Simulation summary

[DFT (r2SCAN)] CsAs4F13 (I-4): average electron effective mass = 2.60 m_0
[r2SCAN+U] B2HfNi5O10 (Pnma): single-crystal elastic constant C44 = 49.1 GPa, single-crystal elastic constant C55 = 110 GPa, single-crystal elastic constant C66 = 67.6 GPa
[r2SCAN shifted to the HSE06 gap] AcO6PtPu (P-31c): calculated absorption onset relative to the band gap = 0.02 eV, E_onset (direct absorption, α = 10/μm) = 3.49 eV, optical absorption coefficient for vertical transitions at a wavelength of 589 nm = 0.00 per μm, photovoltaic efficiency limit of a 0.5 μm film from direct optical transitions = 7.0 %
[DFT (r2SCAN)] AgHf2Ni2 (P4/mbm): unscreened intraband plasma energy = 3.90 eV, smallest principal value of unscreened ħω_p = 3.37 eV, first (lowest) plasmon energy = 14.20 eV, solar absorptivity of the opaque material = 43 %, visible light transmittance of a 10 nm film = 26 %, width of the energy range where the principal components of Re ε differ in sign = 0.00 eV
[r2SCAN+rVV10] Cl6KPuZn (P-31c): energy above the hull (EAH) = 67 meV per atom, crystal binding energy relative to isolated atoms = 3.63 eV atom⁻¹, calculated density = 3.61 g/cm³, formation energy with SOC = -2.047 eV atom⁻¹
[DFT (r2SCAN)] GaMg2Zn3 (Cm): single-crystal elastic constant C44 = 28.7 GPa, single-crystal elastic constant C55 = 43.9 GPa, single-crystal elastic constant C66 = 30.6 GPa, single-crystal elastic constant C15 = 10.2 GPa, single-crystal elastic constant C25 = 12.4 GPa, single-crystal elastic constant C35 = 3.7 GPa
[DFT (r2SCAN)] PRhRu (F-43m): Bader partial charge averaged over Ru sites = 0.14 e, Bader partial charge averaged over Rh sites = -0.10 e, Bader partial charge averaged over P sites = -0.04 e
[r2SCAN+rVV10] C16H18N4O2 (P-1): energy above the hull (EAH) = 162 meV per atom, crystal binding energy relative to isolated atoms = 4.92 eV atom⁻¹, calculated density = 1.47 g/cm³
[DFT (r2SCAN)] P2VW (P-3m1): single-crystal elastic constant C11 = 333 GPa, single-crystal elastic constant C12 = 106 GPa, single-crystal elastic constant C13 = 159 GPa, single-crystal elastic constant C33 = 467 GPa, single-crystal elastic constant C44 = 241 GPa, single-crystal elastic constant C14 = 6.1 GPa
[DFT (r2SCAN)] SrAl (Cmcm): cell volume per atom = 33.9 Å³/atom
[DFT (r2SCAN)] C3N3Si2Ti8 (P-3m1): L* = 80, a* = 0.00, b* (CIELAB color) = 10, CIELAB chroma C* = 10
[DFT (r2SCAN)] AlNpO3 (R-3c): net magnetization = 0.00 μB per atom
[DFT (r2SCAN)] Au3BaSn (P4/nmm): plasma energy ħω_p = 4.62 eV, Fermi velocity v_F (rms) = 6.73 ×10⁵ m/s, product of resistivity and mean free path = 17.4 ×10⁻¹⁶ Ω m², minimum plasma frequency = 4.16 eV, largest principal value of ω_p = 5.43 eV, ρ × λ (best axis) = 14.1 ×10⁻¹⁶ Ω m²
[DFT (r2SCAN)] CoCr3Ta2 (R-3m): Bader partial charge averaged over Ta sites = 0.75 e, Bader partial charge averaged over Cr sites = -0.18 e, Bader partial charge averaged over Co sites = -0.95 e
[DFT (r2SCAN)] MoNi12Ga3 (P4/mmm): density of states at the Fermi energy = 0.44 per eV per atom
[DFT (r2SCAN)] CaPtAl11 (C2/m): real relative permittivity (n² − k²) at 633 nm = -26, imaginary dielectric function ε_2(633 nm) = 30
[r2SCAN+U+rVV10] AgCl6KNi (P312): valence-band separation E_v1 − E_v2 within the VBM spin channel = 0.00 eV
[DFT (r2SCAN)] Cu2NiYZn (Imm2): shear modulus G = 28.1 GPa, elastic modulus (E) = 77.6 GPa, Poisson's coefficient ν = 0.38, calculated density = 7.21 g/cm³, hydrostatic bulk modulus = 109 GPa, universal anisotropy = 0.60
[r2SCAN+rVV10] BaInRb2Sb2 (Pmc21): main component V_zz of the EFG tensor at Ba = 11.6 ×10²¹ V/m², EFG asymmetry (Ba) = 0.15, magnitude of e²qQ/h at the Ba site = 66.1 MHz, highest Ba NQR frequency = 33.2 MHz, main component V_zz of the EFG tensor at In = 4.90 ×10²¹ V/m², EFG asymmetry (In) = 0.77
[DFT (r2SCAN)] F6ReSr (Fm-3m): ΔH_f = -3.06 eV atom⁻¹
[DFT (r2SCAN)] Al3La2Zn5 (P-4m2): ΔH_f = -0.43 eV atom⁻¹
[DFT (r2SCAN)] Mg2Sc2Tc (I4/mmm): imaginary part of the interband dielectric function at 0.5 eV = 83, imaginary part of the interband dielectric function at 0.75 eV = 49, imaginary part of the interband dielectric function at 1 eV = 38, imaginary part of the interband dielectric function at 1.25 eV = 24, imaginary part of the interband dielectric function at 1.5 eV = 17, imaginary part of the interband dielectric function at 2 eV = 20
[hybrid DFT (HSE06)] AgBr6K3Rb2 (C2/m): calculated min. direct gap = 4.35 eV, calculated band gap including spin-orbit coupling = 4.24 eV
[r2SCAN+U] MgNb4O12V (P1): magnitude of e²qQ/h at the V site = 3.03 MHz, highest V NQR frequency = 0.642 MHz
[DFT (r2SCAN)] IrSe2Ti6 (P-62m): 3d orbital population per Ti atom (occupied states) = 3.0, mean energy of the filled titanium 3d states measured from the Fermi level = -1.75 eV, 5d orbital population per Ir atom (occupied states) = 7.9, mean energy of the filled iridium 5d states measured from the Fermi level = -3.81 eV, 4p orbital population per Se atom (occupied states) = 4.5, mean energy of the filled selenium 4p states measured from the Fermi level = -5.86 eV
[DFT (r2SCAN)] AlGe4La2Zn3 (P-4m2): 3p orbital population per Al atom (occupied states) = 2.0, mean energy of the filled aluminum 3p states measured from the Fermi level = -4.95 eV, 4s orbital population per Ge atom (occupied states) = 1.5, mean energy of the filled germanium 4s states measured from the Fermi level = -9.10 eV, 4p orbital population per Ge atom (occupied states) = 3.3, mean energy of the filled germanium 4p states measured from the Fermi level = -3.49 eV
[r2SCAN+rVV10] HfTiSe4 (P2/m): shear modulus G = 25.5 GPa, elastic modulus (E) = 62.0 GPa, Poisson's coefficient ν = 0.22, calculated density = 6.34 g/cm³, hydrostatic bulk modulus = 30.3 GPa, universal anisotropy = 3.2
[DFT (r2SCAN)] CaCu2Ge (P63/mmc): optical reflectivity R at 450 nm = 40 %, optical reflectivity R at 550 nm = 50 %, optical reflectivity R at 633 nm = 59 %, optical reflectivity R at 650 nm = 60 %
[DFT (r2SCAN)] NbPd5Zn4 (P4/mmm): ΔH_f = -0.54 eV atom⁻¹
[r2SCAN+U] Fr2O5Pu (P4/mmm): average Bader volume of Fr = 40.1 Å3, average Bader volume of Pu = 12.6 Å3, average Bader volume of O = 16.7 Å3
[DFT (r2SCAN)] AsGe2Ni8 (Immm): maximum ρλ over the transport axes = 21.0 ×10⁻¹⁶ Ω m²
[hybrid DFT (HSE06)] vacancy-ordered double perovskite Br6Rb2Ti: calculated energy band gap = 2.60 eV